First-principles data

| compound | space group | functional | result |
|---|---|---|---|
| Sc$_2$Mg$_2$Rh | I4/mmm, tetragonal | DFT (r2SCAN) | Sc-3d N(E$_F$) per eV per Sc atom 0.65; Rh-4d N(E$_F$) per eV per Rh atom 0.58 |
| Pb$_2$ZnO$_2$I$_2$ | C2/m, monoclinic | r2SCAN+rVV10 | calculated band gap E$_g$ 2.58 eV |